Calculated properties

crystal  symmetry  case  experiment  theory  remark  result
CoCuSn2  P-3m1  neutral Cu-on-Co antisite defect, 36-atom supercell, referenced to the pure elements  -  DFT-PBEsol  -  formation energy 0.0 eV
ordered W0.5Mo0.5Te2  Pm  -  -  DFT-PBE  doubtful: it includes the strain energy of another functional's geometry  formation energy -0.2 eV per atom
CuInSn2P4  I-4  neutral Sn vacancy (site 1 of 2), 32-atom cell, from the pure elements  -  DFT-PBEsol  -  formation energy 3.6 eV
orthorhombic BaCl2  Pnma  neutral vacant Ba site, supercell of 24 atoms  -  DFT-PBE  -  mean outward shift of the defect site's first shell of neighbours 0.110 Å; largest shift of a host atom 0.705 Å
CsCl-type CsI(110) surface  Pm-3m  d_slab = 16.5 Å  CsI (Pm-3m): ionisation energy 6.45 eV (photoelectric threshold)  DFT-PBE  -  ionization energy 4.9 eV
V2CrTa3C6  P-6  -  -  PET-OMat-S (machine-learned potential)  -  volume 11 Å³ per atom
Pd  -  (10-10)-oriented film, roughly 9 Å in thickness, outermost Pd sites occupied by Co  -  DFT-PBE  -  density of states within about 0.2 eV of the Fermi level 1.554 states/eV per atom; spin polarisation near the Fermi level -77.35 %; largest spin moment on one atom 2.053 μB
Li4MgBi3  I4/mmm  -  -  RPBE  -  highest zone-centre vibration of the computed cell 255.3 cm⁻¹
L10 FePt(110) surface  P4/mmm  d_slab = 11.4 Å  -  DFT-PBE  -  work function 4.9 eV
rock-salt CaO(001) surface  -  d_slab = 9.6 Å  CaO (Fm-3m): mean surface energy 1.37 J/m² (powder, 296 K, surface enthalpy from heat of solution, heat of dissolution)  SevenNet-0 (machine-learned potential)  -  surface energy 0.6 J/m²
orthorhombic Ca2Sn  -  Y substitutional on Ca (4-fold site), substituted fraction x = 1/16  -  DFT-PBE  -  substitution energy 0.3 eV
Si3C  P3m1  neutral H interstitial, 36-atom cell  -  DFT-PBEsol  doubtful: a reported test of magnetic order or of stability may not show what is said of it  largest shift of a host atom 1.076 Å